Si(100)-(2×1) surface with two H per dimer (one on each atom) versus an amorphous SiO<sub>2</sub> surface with 4.1 OH sites per nm², initial uptake of tetraisopropoxohafnium with no inhibitor, precursor at 10 Pa; transition-state theory on rev-vdW-DF2//r2SCAN+rVV10 (no better than guessing on published processes) (remark: this method missed its lab check on sticking probabilities; first steps on ideal surfaces, not a film's selectivity; one patch of a glass that a learned potential made; the limits are for a further step that takes 1 s or no time; the slab has a lower form; this approach missed its lab check on selectivity); lower bound for the base-10 logarithm of the ratio of uptake rates on H-passivated Si versus SiO<sub>2</sub> at 150 °C: -12.0; upper bound of log₁₀ of the uptake rate on hydrogen-terminated silicon relative to SiO<sub>2</sub> at 150 °C: -10.9